DFT results

| crystal | case | theory | remark | result |
|---|---|---|---|---|
| OH-terminated amorphous Al₂O₃ (7.2 OH nm⁻²) | reaction OH* + Hacac → acac* + H2O (Hacac = acetylacetone (enol)), 1.11 nm² cell, gas at 10 Pa | transition-state theory on HSE06-D3(BJ)//r2SCAN+rVV10 | not checked against measurements; one patch of a glass that a learned potential made; other bonds change too; the slab has a lower form | Arrhenius activation energy of the gaseous product's desorption step, 250 °C 0.65 eV; log10 k_des (k_des in s⁻¹) for the gaseous product at 250 °C 10.3 |
| bare α-quartz SiO2(0001), closed by siloxane bridges | recoil ejection of O from the surface, kick along the outward normal to the O atom, which has 2 O-Si bonds to the surface and is outermost, 1.44 nm² cell at 0 K, one trajectory after a recoil of 10.5 eV | r2SCAN molecular dynamics | - | restoring force on O at 4.93 fs 6.83 eV/Å; restoring force on O at 10.93 fs 7.60 eV/Å; restoring force on O at 20.11 fs 1.84 eV/Å; restoring force on O at 33.93 fs 1.28 eV/Å; restoring force on O at 54.65 fs 0.36 eV/Å |
| clean W(110) | reaction HfCp(NMe2)3 → C11H22HfN3* + H* (by C-H scission; HfCp(NMe2)3 = (cyclopentadienyl)tris(dimethylamido)hafnium) at a full inhibitor layer of acetylacetone (enol) (bound by Hacac → C5H7O2* + ½ H2; 2.7 per nm²), less one molecule per cell,, 1.48 nm² cell | rev-vdW-DF2//r2SCAN+rVV10 | not checked against measurements | apparent activation energy relative to the separated reactants -0.73 eV; activation barrier from the adsorbed state 1.11 eV; change in transition-state energy due to the inhibitor (inhibited − uninhibited, most favorable site on each) 1.94 eV; final-state energy with products adsorbed, relative to reactants at infinite separation -1.73 eV |
| a-InGaZnO₄ model prepared by cooling at 3 K/ps | In atom (neighbours O at 2.07, 2.15, 2.16, 2.24 and 2.38 Å; nearest metal Zn at 3.00 Å; 4.3 Å from the defect) at an O vacancy (charge +1; the missing O was bonded to 3 In and 1 Zn; nearest metals In at 2.1 Å, Zn at 2.2 Å, In at 2.6 Å, In at 3.1 Å and In at 3.3 Å) | HSE06 on r2SCAN geometries | a learned potential made the glass; it may ionize in a larger cell; this form is never the stable one in HSE06 | l = 0 component of the spin population in the atom's PAW augmentation sphere 0.008 electrons; atomic p spin population (PAW sphere) 0.000 electrons; d-orbital spin population in the atom's PAW sphere 0.001 electrons |
| bare Mo(110) | ordered monolayer of the phosphonic acid C12H27O3P (R-PO(OH)2 → RPO3H* + ½ H2, R = dodecyl), 3.58 molecules per nm², 1 per cell | optB88-vdW on rev-vdW-DF2 geometries | this kind of calculation missed its lab check; such changes were mostly too negative; noisy by about 0.05 eV | change in work function after coating (Δφ) -1.69 eV |
| SiH₂N(C(CH₃)(NCH₃))(CH₃) on Co(0001) | - | RPBE//rev-vdW-DF2 | the same calculation in rev-vdW-DF2 missed its lab check | reaction energy of formation from gaseous CH₄, NH₃, SiH₄ and H₂ 4.65 eV |
| wurtzite ZnO | arsenic on the oxygen site, in its lowest form at each charge | r2SCAN | not checked against measurements | lowest principal elastic dipole moment at charge 0 (positive sign: defect expands the lattice) 12.7 eV; second-largest principal component of the elastic dipole tensor for charge state 0 (positive if the defect expands the lattice) 15.6 eV; largest eigenvalue of the defect force-dipole tensor at charge 0 (positive when the defect expands the lattice) 15.8 eV |
| hafnon (HfSiO₄) | manganese on the hafnium site, in its lowest form at each charge | HSE06 | the supercell may bias an open shell's anisotropy; not checked against measurements | formation energy relative to the unstrained crystal at -1.5% hydrostatic volume strain, charge -2, Fermi energy at the valence band edge 124 meV; formation energy relative to the unstrained crystal at +1.5% hydrostatic volume strain, charge -2, Fermi energy at the valence band edge -139 meV; strain-induced shift in formation energy under -2% in-plane biaxial strain on (001), q = -2, EF = E_VBM 106 meV; strain-induced shift in formation energy under +2% in-plane biaxial strain on (001), q = -2, EF = E_VBM -212 meV; formation enthalpy change of the defect in charge state -2 with uniaxial loading along [100] to -1% strain, preferred orientation, Fermi energy at the valence-band edge 28 meV; formation enthalpy change of the defect in charge state -2 with uniaxial loading along [100] to +1% strain, preferred orientation, Fermi energy at the valence-band edge -45 meV |